Calculations on one impact of a neutral 25 eV Ar atom on α-cristobalite SiO2(101) surface with 4.9 Cl atoms per nm² (vertical incidence, aimed 0.1 Å from the highest Si, line passing 0.79 Å from an Cl at z = +1.9 Å and 0.10 Å from an Si at z = 0 (z up from the top), slab 0 K, at the projectile's peak force) with r2SCAN molecular dynamics (remark: one trajectory, not a mean) yield a force on the incident particle of 29.2 eV/Å, a projectile distance to the closest chlorine atom of 1.73 Å, a projectile depth below the topmost host atom (negative if above) of -3.12 Å and an E_kin of the projectile of 9.90 eV.